Simulation summary

Within r2SCAN, Rh4BeSi2 [P4/mmm, no. 123] is found to have a minimum Rh–Be interatomic distance of 2.44 Å and a minimum Rh–Si interatomic distance of 2.44 Å. Sc6Ni2Rh [Immm, no. 71] was studied in r2SCAN, where its closest Ni–Ni contact distance equals 2.20 Å, its minimum Sc–Ni interatomic distance equals 2.53 Å and its minimum Sc–Rh interatomic distance equals 2.69 Å. Within r2SCAN, CsTl2YF6 [R-3, no. 148] is found to have a minimum Y–F interatomic distance of 2.18 Å, a minimum Tl–F interatomic distance of 2.76 Å and a minimum Cs–F interatomic distance of 2.96 Å. Within r2SCAN+U, Tl2NpW3O12 [R-3m, no. 166] is found to have a minimum W–O interatomic distance of 1.90 Å, a minimum Np–O interatomic distance of 2.24 Å and a minimum Tl–O interatomic distance of 2.77 Å. Within r2SCAN+U, Sr6MgW4O18 [P1, no. 1] is found to have a minimum W–O interatomic distance of 1.78 Å, a minimum Mg–O interatomic distance of 1.94 Å and a minimum Sr–O interatomic distance of 2.37 Å. ErPuI6 [R-3, no. 148] was studied in r2SCAN+rVV10, where its minimum Er–I interatomic distance equals 2.99 Å and its minimum Pu–I interatomic distance equals 3.10 Å. RbAgCu2I4 [I222] was studied in r2SCAN+rVV10, where its minimum Cu–I interatomic distance equals 2.44 Å, its minimum Ag–I interatomic distance equals 2.85 Å and its minimum Rb–I interatomic distance equals 3.68 Å. NiPd2 [I4/mmm] was studied in r2SCAN, where its minimum Ni–Pd interatomic distance equals 2.58 Å. Cs3HgH5 [I4/mcm] was studied in r2SCAN, where its minimum Hg–H interatomic distance equals 1.80 Å and its minimum Cs–H interatomic distance equals 3.08 Å. Within r2SCAN+rVV10, KCuCdS2 [P2/c, no. 13] is found to have a minimum Cu–S interatomic distance of 2.13 Å, a minimum Cd–S interatomic distance of 2.61 Å and a minimum K–S interatomic distance of 3.20 Å. Mo3Zn3C [Fd-3m, no. 227] was studied in r2SCAN, where its minimum Mo–C interatomic distance equals 2.13 Å and its closest Zn–Zn contact distance equals 2.46 Å. H3S2 [P1] was studied in r2SCAN+rVV10, where its minimum H–S interatomic distance equals 1.35 Å. Within r2SCAN+rVV10, ThSe2I2 [P-1, no. 2] is found to have a closest Se–Se contact distance of 2.36 Å, a minimum Th–Se interatomic distance of 2.96 Å and a minimum Th–I interatomic distance of 3.16 Å. KCdAuS2 [P2/c] was studied in r2SCAN+rVV10, where its minimum Au–S interatomic distance equals 2.31 Å, its minimum Cd–S interatomic distance equals 2.61 Å and its minimum K–S interatomic distance equals 3.18 Å. Yb2Au2Pb [P4/mbm] was studied in r2SCAN, where its closest Au–Au contact distance equals 2.82 Å, its minimum Yb–Au interatomic distance equals 2.97 Å and its minimum Au–Pb interatomic distance equals 3.19 Å. Within r2SCAN, CaPtAg [Imma, no. 74] is found to have a closest Ag–Ag contact distance of 2.70 Å, a minimum Pt–Ag interatomic distance of 2.76 Å and a minimum Ca–Pt interatomic distance of 3.21 Å.